First-principles data

Nb4W3Mo2 [P-3m1], (10-10) facet, 11.7 Å thick film by hybrid DFT (HSE06) (remark: doubtful) → density of electronic states g(E) within roughly 0.2 eV on either side of the Fermi level 0.608 states/eV per atom